We ran LAK on r2SCAN geometries on an O atom (bonded to 1 In and 2 Zn; 2.53 Å from the defect) at interstitial H (charge +1; as a hydroxyl; nearest metals In at 2.6 Å, In at 2.6 Å, Zn at 3.7 Å, Zn at 3.7 Å and Zn at 3.8 Å) in InGaZnO4 (amorphous, low density, 4.75 g/cm³) (remark: such values missed their lab check; a learned potential made the glass) and found that its C_Q (e²qQ/h) of ¹⁷O is 4.33 MHz.